formula; functional; remark; result
orthorhombic SrCaSi (100) deposited on cubic GaN (110); r2SCAN+rVV10; -; "work of separation 1.56 J m⁻²; shortest distance across the interface 2.22 Å; interface dipole barrier -2.51 eV"
Fm-3m LaTe(100) on Fm-3m LaBi(100); r2SCAN+rVV10; -; "work of separation 1.34 J m⁻²; shortest distance across the interface 3.25 Å; Φ(LaTe) − Φ(LaBi) -1.08 eV"
Bi(0001) on ZrO2(100) (polar orthorhombic hafnia structure); r2SCAN+rVV10; this method failed a lab check: a work of adhesion's change between two substrates; "work of separation 0.40 J m⁻²; adhesion energy W_ad (capped at twice the metal's surface energy) 0.40 J m⁻²; wetting angle 74 °"
rutile IrO2 (110) deposited on rock-salt MgO (100); r2SCAN+rVV10; this method failed a lab check: work of separation; work of separation 1.02 J m⁻²